Computed values

DFT-r2SCAN predicts that an O atom (bonded to 3 Zn; 2.77 Å from the defect) at interstitial H (charge +1; as a hydroxyl; nearest metals Ga at 2.5 Å, Zn at 2.6 Å, Zn at 2.9 Å, Zn at 2.9 Å and Zn at 3.0 Å) in non-crystalline Ga-Zn oxide of metal composition Ga:Zn = 1:5 (remark: such values missed their lab check; a learned potential made the glass) has an oxygen-17 quadrupolar coupling C_Q of 4.66 MHz and an asymmetry parameter η of the electric field gradient tensor of 0.55.